Formula  Space group  Case  Functional  Remark  Surface energy [J/m2]
Ti3SnO8  Cmmm  (100) surface  r2SCAN  -  0.70
orthorhombic CaCu₆Ge₂(113)  Cmcm  -  r2SCAN  -  1.12
TiNb2C2  C2/c  (10-1) surface  r2SCAN  -  2.01
rhombohedral La₂MgNi₁₆(21-31)  R3m  -  r2SCAN  -  1.92
tetragonal CaZr₂Ir₂(101)  I4/mmm  -  r2SCAN  -  1.52
TlLaF4  P4/mmm  (001) surface  r2SCAN  may be polar  1.04
zinc-blende GeSi  F-43m  (110) surface  r2SCAN  -  1.44
orthorhombic TiMo₃(103)  Immm  -  r2SCAN  -  3.06